Relaxed structures from a DFT study of (CH3)2NNH2 adsorbed on Ru(0001) precovered with 1.3 cod per nm²

They can include metastable forms and reference structures, such as a clean host or a free molecule. Learned potentials proposed many of the starting structures, and made any amorphous part.

A slab (C18H32N2Ru100), relaxed in rev-vdW-DF2 with the first 50 atoms held:
152
Lattice="13.5531 0 0 -6.7765 11.7373 0 0 0 25" pbc="T T F"
Ru 0 1.565 6
Ru 2.711 1.565 6
Ru 5.421 1.565 6
Ru 8.132 1.565 6
Ru 10.842 1.565 6
Ru -1.355 3.912 6
Ru 1.355 3.912 6
Ru 4.066 3.912 6
Ru 6.777 3.912 6
Ru 9.487 3.912 6
Ru -2.711 6.26 6
Ru 0 6.26 6
Ru 2.711 6.26 6
Ru 5.421 6.26 6
Ru 8.132 6.26 6
Ru -4.066 8.607 6
Ru -1.355 8.607 6
Ru 1.355 8.607 6
Ru 4.066 8.607 6
Ru 6.776 8.607 6
Ru -5.421 10.955 6
Ru -2.711 10.955 6
Ru 0 10.955 6
Ru 2.711 10.955 6
Ru 5.421 10.955 6
Ru 1.355 0.782 8.138
Ru 4.066 0.782 8.138
Ru 6.777 0.782 8.138
Ru 9.487 0.782 8.138
Ru 12.198 0.782 8.138
Ru 0 3.13 8.138
Ru 2.711 3.13 8.138
Ru 5.421 3.13 8.138
Ru 8.132 3.13 8.138
Ru 10.843 3.13 8.138
Ru -1.355 5.477 8.138
Ru 1.355 5.477 8.138
Ru 4.066 5.477 8.138
Ru 6.777 5.477 8.138
Ru 9.487 5.477 8.138
Ru -2.711 7.825 8.138
Ru 0 7.825 8.138
Ru 2.711 7.825 8.138
Ru 5.421 7.825 8.138
Ru 8.132 7.825 8.138
Ru -4.066 10.172 8.138
Ru -1.355 10.172 8.138
Ru 1.355 10.172 8.138
Ru 4.066 10.172 8.138
Ru 6.777 10.172 8.138
Ru -0.01 1.55 10.268
Ru 2.723 1.572 10.261
Ru 5.424 1.562 10.281
Ru 8.129 1.568 10.262
Ru 10.857 1.558 10.268
Ru -1.356 3.893 10.28
Ru 1.357 3.908 10.259
Ru 4.073 3.914 10.287
Ru 6.774 3.908 10.267
Ru 9.493 3.913 10.274
Ru 2.711 6.249 10.257
Ru -2.708 6.286 10.265
Ru 0.001 6.263 10.262
Ru 5.412 6.255 10.261
Ru 8.146 6.258 10.276
Ru -4.044 8.605 10.261
Ru -1.371 8.587 10.268
Ru 1.363 8.614 10.275
Ru 4.068 8.601 10.279
Ru 6.773 8.602 10.265
Ru -2.707 10.947 10.263
Ru 0.004 10.948 10.266
Ru -5.417 10.955 10.274
Ru 2.712 10.953 10.265
Ru 5.425 10.983 10.28
Ru 4.077 0.799 12.326
Ru 6.781 0.762 12.329
Ru 2.727 3.123 12.319
Ru 5.44 3.11 12.339
Ru 0.027 3.179 12.318
Ru 8.098 3.163 12.328
Ru 1.332 5.427 12.293
Ru 9.45 5.414 12.325
Ru 6.786 5.454 12.315
Ru 5.472 7.833 12.301
Ru 4.043 10.128 12.327
Ru -1.332 10.232 12.324
Ru 1.36 10.18 12.322
Ru 6.724 10.151 12.35
Ru 9.468 0.739 12.36
Ru 1.398 0.794 12.356
Ru 10.864 3.137 12.375
Ru -1.35 5.46 12.354
Ru 4.052 5.481 12.399
Ru 0.02 7.835 12.352
Ru 2.721 7.819 12.373
Ru 8.116 7.782 12.352
Ru -4.01 10.191 12.355
Ru 12.203 0.757 12.838
Ru -2.697 7.821 12.838
H 1.395 0.578 14.215
H 9.397 1.029 14.186
H 10.569 2.983 14.226
H 0.035 7.616 14.198
H 8.06 8.075 14.178
H -4.294 10.034 14.213
C 0.251 0.789 14.343
C 10.555 0.828 14.328
H -1.155 5.673 14.269
C -1.112 7.825 14.345
C -4.339 7.874 14.325
H 6.941 10.376 14.267
C 11.292 2.075 14.383
C -1.85 6.578 14.434
C -3.596 9.118 14.386
C 6.271 11.291 14.443
N 3.221 7.393 14.494
N 3.719 6.006 14.63
H 4.031 8.025 14.599
H 1.724 5.304 14.711
H 0.704 2.784 14.902
H 8.706 5.928 15.002
H 5.71 6.602 14.984
H -0.615 9.798 14.96
H 3.271 10.633 15.028
H 2.541 7.597 15.245
C 0.12 1.944 15.322
H 2.969 4.162 15.285
C 2.664 5.217 15.288
C -1.229 8.963 15.345
C 9.322 6.77 15.365
C 3.893 11.474 15.382
C -1.328 2.403 15.548
H 5.303 4.947 15.497
C 4.938 5.982 15.466
C -2.794 6.281 15.596
C -2.67 9.452 15.554
C 5.334 10.995 15.611
H -1.333 3.492 15.713
H -2.661 10.544 15.695
H -2.813 5.195 15.773
H 5.335 9.906 15.79
H 10.215 0.086 16.331
H 0.602 1.679 16.286
H 2.509 5.572 16.328
H 8.866 7.108 16.319
H -0.776 8.663 16.313
H 11.811 1.949 16.466
H 4.717 6.346 16.489
H -2.37 6.737 16.509
H -3.1 9.016 16.474
H 5.758 11.454 16.523

A slab (C18H32N2Ru100), relaxed in rev-vdW-DF2 with the first 50 atoms held:
152
Lattice="13.5531 0 0 -6.7765 11.7373 0 0 0 25" pbc="T T F"
Ru 0 1.565 6
Ru 2.711 1.565 6
Ru 5.421 1.565 6
Ru 8.132 1.565 6
Ru 10.842 1.565 6
Ru -1.355 3.912 6
Ru 1.355 3.912 6
Ru 4.066 3.912 6
Ru 6.777 3.912 6
Ru 9.487 3.912 6
Ru -2.711 6.26 6
Ru 0 6.26 6
Ru 2.711 6.26 6
Ru 5.421 6.26 6
Ru 8.132 6.26 6
Ru -4.066 8.607 6
Ru -1.355 8.607 6
Ru 1.355 8.607 6
Ru 4.066 8.607 6
Ru 6.776 8.607 6
Ru -5.421 10.955 6
Ru -2.711 10.955 6
Ru 0 10.955 6
Ru 2.711 10.955 6
Ru 5.421 10.955 6
Ru 1.355 0.782 8.138
Ru 4.066 0.782 8.138
Ru 6.777 0.782 8.138
Ru 9.487 0.782 8.138
Ru 12.198 0.782 8.138
Ru 0 3.13 8.138
Ru 2.711 3.13 8.138
Ru 5.421 3.13 8.138
Ru 8.132 3.13 8.138
Ru 10.843 3.13 8.138
Ru -1.355 5.477 8.138
Ru 1.355 5.477 8.138
Ru 4.066 5.477 8.138
Ru 6.777 5.477 8.138
Ru 9.487 5.477 8.138
Ru -2.711 7.825 8.138
Ru 0 7.825 8.138
Ru 2.711 7.825 8.138
Ru 5.421 7.825 8.138
Ru 8.132 7.825 8.138
Ru -4.066 10.172 8.138
Ru -1.355 10.172 8.138
Ru 1.355 10.172 8.138
Ru 4.066 10.172 8.138
Ru 6.777 10.172 8.138
Ru 9.485 3.903 10.244
Ru 0.001 1.564 10.265
Ru 2.721 1.558 10.269
Ru 5.428 1.558 10.281
Ru 8.143 1.562 10.26
Ru 10.839 1.571 10.282
Ru -1.363 3.899 10.286
Ru 1.357 3.909 10.26
Ru 4.073 3.919 10.282
Ru 6.767 3.914 10.264
Ru -2.715 6.238 10.268
Ru 0.004 6.267 10.259
Ru 2.718 6.256 10.265
Ru 5.42 6.251 10.271
Ru 8.143 6.261 10.277
Ru -4.055 8.631 10.263
Ru -1.355 8.605 10.267
Ru 1.358 8.613 10.278
Ru 4.065 8.613 10.281
Ru 6.796 8.611 10.278
Ru -5.399 10.942 10.262
Ru -2.729 10.934 10.271
Ru 5.426 10.944 10.28
Ru 0.016 10.961 10.271
Ru 2.712 10.959 10.288
Ru 4.108 0.839 12.326
Ru 6.777 0.792 12.317
Ru 12.216 0.794 12.311
Ru 0.047 3.138 12.322
Ru 2.721 3.133 12.315
Ru 5.413 3.106 12.332
Ru 8.1 3.125 12.327
Ru -1.307 5.503 12.314
Ru 1.307 5.451 12.301
Ru 6.786 5.497 12.317
Ru 9.469 5.451 12.342
Ru 0.015 7.811 12.321
Ru 5.472 7.829 12.303
Ru 8.102 7.773 12.322
Ru 1.326 10.14 12.327
Ru 4.073 10.154 12.343
Ru 1.397 0.826 12.353
Ru 4.067 5.479 12.404
Ru -2.683 7.787 12.355
Ru 2.723 7.804 12.384
Ru 6.786 10.114 12.374
Ru -1.323 10.183 12.371
Ru 9.509 0.734 12.493
Ru 10.875 3.129 12.467
Ru -4.048 10.163 12.83
H 1.183 0.753 14.186
H 7.713 3.295 14.224
H -2.486 7.876 14.199
H -1.377 9.855 14.247
H 6.829 10.46 14.24
H 12.519 0.745 14.277
C 9.888 3.799 14.307
H 9.782 4.929 14.334
C -3.237 8.775 14.329
C -4.865 11.572 14.322
C 10.391 0.174 14.417
C -2.514 10.033 14.402
C -5.585 10.316 14.403
N 2.858 7.208 14.491
H 3.736 10.797 14.453
C 9.027 0.583 14.621
C 11.248 3.405 14.591
N 3.75 6.029 14.63
H -1.625 4.264 14.703
H 1.893 6.911 14.7
H 1.558 11.471 14.733
H 5.426 7.311 14.766
C 8.632 3.187 14.903
H 2.145 4.69 14.939
H 8.822 7.396 14.943
C 11.635 0.825 14.99
H 3.378 1.23 14.96
H 3.136 7.935 15.169
C 2.949 0.285 15.341
H 5.69 5.639 15.317
C 4.974 6.471 15.322
C -4.281 8.325 15.34
C 3.08 4.989 15.439
C 8.583 1.764 15.468
C 11.656 2.265 15.509
H 3.743 4.113 15.469
C -5.388 9.36 15.579
C -2.693 11.01 15.56
H 7.518 1.593 15.709
H 8.302 3.876 15.712
H -1.748 11.557 15.704
H 11.994 0.168 15.812
H -0.847 2.453 15.794
H 7.215 8.836 15.771
H 2.451 0.531 16.302
H -3.787 8.051 16.295
H 9.113 1.736 16.437
H 4.739 6.775 16.363
H 11.081 2.325 16.451
H 2.883 5.36 16.464
H -5.175 9.959 16.482
H -2.863 10.426 16.483

A slab (C18H32N2Ru100), relaxed in rev-vdW-DF2 with the first 50 atoms held:
152
Lattice="13.5531 0 0 -6.7765 11.7373 0 0 0 25" pbc="T T F"
Ru 0 1.565 6
Ru 2.711 1.565 6
Ru 5.421 1.565 6
Ru 8.132 1.565 6
Ru 10.842 1.565 6
Ru -1.355 3.912 6
Ru 1.355 3.912 6
Ru 4.066 3.912 6
Ru 6.777 3.912 6
Ru 9.487 3.912 6
Ru -2.711 6.26 6
Ru 0 6.26 6
Ru 2.711 6.26 6
Ru 5.421 6.26 6
Ru 8.132 6.26 6
Ru -4.066 8.607 6
Ru -1.355 8.607 6
Ru 1.355 8.607 6
Ru 4.066 8.607 6
Ru 6.776 8.607 6
Ru -5.421 10.955 6
Ru -2.711 10.955 6
Ru 0 10.955 6
Ru 2.711 10.955 6
Ru 5.421 10.955 6
Ru 1.355 0.782 8.138
Ru 4.066 0.782 8.138
Ru 6.777 0.782 8.138
Ru 9.487 0.782 8.138
Ru 12.198 0.782 8.138
Ru 0 3.13 8.138
Ru 2.711 3.13 8.138
Ru 5.421 3.13 8.138
Ru 8.132 3.13 8.138
Ru 10.843 3.13 8.138
Ru -1.355 5.477 8.138
Ru 1.355 5.477 8.138
Ru 4.066 5.477 8.138
Ru 6.777 5.477 8.138
Ru 9.487 5.477 8.138
Ru -2.711 7.825 8.138
Ru 0 7.825 8.138
Ru 2.711 7.825 8.138
Ru 5.421 7.825 8.138
Ru 8.132 7.825 8.138
Ru -4.066 10.172 8.138
Ru -1.355 10.172 8.138
Ru 1.355 10.172 8.138
Ru 4.066 10.172 8.138
Ru 6.777 10.172 8.138
Ru -0.001 1.569 10.258
Ru 2.713 1.573 10.271
Ru 5.409 1.574 10.266
Ru 8.14 1.56 10.269
Ru 10.843 1.56 10.27
Ru -1.349 3.906 10.267
Ru 1.36 3.906 10.278
Ru 4.069 3.915 10.282
Ru 6.779 3.904 10.267
Ru 9.485 3.916 10.268
Ru 2.717 6.243 10.256
Ru -2.72 6.253 10.258
Ru 0.007 6.262 10.265
Ru 5.42 6.258 10.263
Ru 8.134 6.281 10.269
Ru -4.083 8.594 10.26
Ru -1.341 8.611 10.268
Ru 1.357 8.624 10.272
Ru 4.054 8.62 10.269
Ru 6.794 8.59 10.261
Ru -5.424 10.94 10.284
Ru 0.014 10.942 10.271
Ru 2.692 10.944 10.271
Ru -2.713 10.953 10.284
Ru 5.424 10.955 10.273
Ru 1.348 0.768 12.312
Ru 4.036 0.779 12.318
Ru 9.525 0.844 12.327
Ru 12.224 0.785 12.333
Ru -0.029 3.131 12.321
Ru 5.454 3.133 12.319
Ru 8.149 3.135 12.322
Ru 10.834 3.13 12.333
Ru 9.533 5.416 12.325
Ru -1.326 5.462 12.318
Ru 1.336 5.469 12.316
Ru 4.057 5.481 12.31
Ru -2.687 7.765 12.343
Ru -0.039 7.767 12.319
Ru 2.722 7.792 12.349
Ru 5.415 7.822 12.335
Ru 6.756 10.237 12.324
Ru 6.799 0.823 12.359
Ru 2.724 3.129 12.433
Ru 6.788 5.447 12.37
Ru -4.091 10.202 12.37
Ru -1.335 10.164 12.362
Ru 4.066 10.219 12.358
Ru 8.136 7.828 12.828
Ru 1.357 10.165 12.827
H 6.551 0.764 14.183
H 6.548 5.665 14.249
H 5.4 7.619 14.191
H 2.897 7.883 14.204
H -2.615 8.007 14.17
H 3.997 9.892 14.24
H -3.801 9.982 14.239
H -1.32 10.495 14.217
C -3.773 7.821 14.316
C 6.547 7.819 14.335
C 2.155 8.782 14.338
C 0.528 11.596 14.32
C 7.268 6.561 14.406
C -4.5 9.072 14.406
C 2.867 10.046 14.414
C -0.178 10.333 14.395
N 2.654 3.099 14.743
H 1.409 1.53 14.796
H 3.788 1.325 14.929
H 0.656 2.968 14.861
H 1.78 5.013 14.943
H -3.3 5.845 14.94
H 0.647 7.409 14.943
H 6.121 9.814 14.944
H 8.775 1.253 14.963
H 4.727 2.844 15.021
H 3.566 4.979 15.014
C 8.339 0.31 15.339
N 1.452 2.448 15.276
C 3.791 2.354 15.326
C 2.65 4.457 15.329
C 9.656 6.691 15.326
C 1.103 8.335 15.341
C 6.682 8.949 15.343
C 8.211 6.225 15.557
C 0.002 9.378 15.574
C 8.134 9.381 15.585
C 2.685 11.025 15.57
H 8.207 5.134 15.706
H 3.633 11.564 15.724
H -0.952 8.859 15.766
H -5.395 10.465 15.782
H 7.836 0.562 16.295
H -3.424 6.99 16.284
H 1.588 8.057 16.299
H 6.19 8.669 16.297
H 3.692 2.332 16.427
H 2.591 4.384 16.43
H 7.8 6.67 16.481
H -5.009 8.89 16.485
H 0.215 9.976 16.477
H 2.501 10.444 16.491

A slab (C18H32N2Ru100), relaxed in rev-vdW-DF2 with the first 50 atoms held:
152
Lattice="13.5531 0 0 -6.7765 11.7373 0 0 0 25" pbc="T T F"
Ru 0 1.565 6
Ru 2.711 1.565 6
Ru 5.421 1.565 6
Ru 8.132 1.565 6
Ru 10.842 1.565 6
Ru -1.355 3.912 6
Ru 1.355 3.912 6
Ru 4.066 3.912 6
Ru 6.777 3.912 6
Ru 9.487 3.912 6
Ru -2.711 6.26 6
Ru 0 6.26 6
Ru 2.711 6.26 6
Ru 5.421 6.26 6
Ru 8.132 6.26 6
Ru -4.066 8.607 6
Ru -1.355 8.607 6
Ru 1.355 8.607 6
Ru 4.066 8.607 6
Ru 6.776 8.607 6
Ru -5.421 10.955 6
Ru -2.711 10.955 6
Ru 0 10.955 6
Ru 2.711 10.955 6
Ru 5.421 10.955 6
Ru 1.355 0.782 8.138
Ru 4.066 0.782 8.138
Ru 6.777 0.782 8.138
Ru 9.487 0.782 8.138
Ru 12.198 0.782 8.138
Ru 0 3.13 8.138
Ru 2.711 3.13 8.138
Ru 5.421 3.13 8.138
Ru 8.132 3.13 8.138
Ru 10.843 3.13 8.138
Ru -1.355 5.477 8.138
Ru 1.355 5.477 8.138
Ru 4.066 5.477 8.138
Ru 6.777 5.477 8.138
Ru 9.487 5.477 8.138
Ru -2.711 7.825 8.138
Ru 0 7.825 8.138
Ru 2.711 7.825 8.138
Ru 5.421 7.825 8.138
Ru 8.132 7.825 8.138
Ru -4.066 10.172 8.138
Ru -1.355 10.172 8.138
Ru 1.355 10.172 8.138
Ru 4.066 10.172 8.138
Ru 6.777 10.172 8.138
Ru 8.148 1.544 10.258
Ru 10.825 1.548 10.258
Ru 0.009 1.567 10.262
Ru 2.715 1.588 10.283
Ru 5.408 1.573 10.269
Ru -1.364 3.914 10.273
Ru 1.37 3.902 10.271
Ru 4.048 3.903 10.26
Ru 6.786 3.916 10.263
Ru 9.487 3.889 10.278
Ru 2.715 6.25 10.28
Ru -2.703 6.269 10.264
Ru -0.004 6.266 10.279
Ru 5.422 6.258 10.264
Ru 8.128 6.269 10.265
Ru -4.061 8.609 10.264
Ru -1.347 8.607 10.29
Ru 1.356 8.597 10.272
Ru 4.063 8.606 10.274
Ru 6.778 8.601 10.269
Ru -2.703 10.945 10.268
Ru 5.414 10.945 10.261
Ru -5.418 10.954 10.26
Ru -0.002 10.951 10.263
Ru 2.71 10.975 10.27
Ru 1.319 0.72 12.319
Ru 12.215 0.716 12.335
Ru 6.766 0.773 12.336
Ru 0.011 3.119 12.341
Ru 5.433 3.17 12.34
Ru 8.113 3.192 12.317
Ru 9.489 5.428 12.291
Ru -1.383 5.483 12.322
Ru 4.099 5.535 12.328
Ru 6.798 5.469 12.322
Ru 0.019 7.818 12.338
Ru 2.728 7.816 12.329
Ru 5.399 7.822 12.334
Ru 4.112 10.108 12.325
Ru -4.077 10.205 12.305
Ru -1.359 10.172 12.316
Ru 6.796 10.17 12.313
Ru 4.066 0.753 12.364
Ru 10.818 3.159 12.367
Ru 1.379 5.51 12.384
Ru -2.712 7.828 12.401
Ru 8.148 7.827 12.373
Ru 1.361 10.137 12.372
Ru 9.489 0.781 12.832
Ru 2.709 3.117 12.836
H 6.747 0.565 14.189
H 12.272 0.947 14.166
H 11.099 2.925 14.247
H 5.46 2.973 14.184
H -0.051 3.369 14.17
H 1.075 5.339 14.234
H 1.111 10.346 14.246
C 7.896 0.762 14.334
C 11.12 0.765 14.318
H 4.286 1.004 14.273
C 1.104 3.179 14.332
C 4.314 3.162 14.332
C 3.591 1.907 14.436
C 10.399 2.02 14.411
C 1.812 4.443 14.388
C 1.837 11.239 14.4
N 8.715 7.659 14.48
N -3.371 7.84 14.63
H 8.481 6.684 14.719
H -3.646 9.933 14.755
H 4.798 5.142 14.929
H -3.023 5.785 14.95
H 4.822 10.53 14.939
H 0.635 1.221 15.014
H 7.458 2.744 14.975
H 8.216 8.291 15.125
C 4.19 4.306 15.325
C -3.142 9.125 15.315
H -2.062 9.329 15.308
C 4.221 11.373 15.328
C 8.03 1.88 15.357
C 1.223 2.082 15.379
C 2.749 4.79 15.541
C -2.816 6.744 15.45
H -1.726 6.876 15.489
C 2.666 1.618 15.614
C 9.48 2.323 15.591
C 2.778 10.9 15.552
H 2.753 5.883 15.671
H 2.776 9.807 15.693
H 2.667 0.534 15.811
H 9.495 3.408 15.783
H 7.55 1.58 16.312
H 0.751 2.408 16.329
H 4.655 4.018 16.29
H 4.691 11.673 16.287
H -3.524 9.082 16.355
H 9.897 1.839 16.493
H 3.09 2.1 16.514
H 2.329 4.361 16.47
H -3.245 6.763 16.471
H 2.363 11.338 16.478
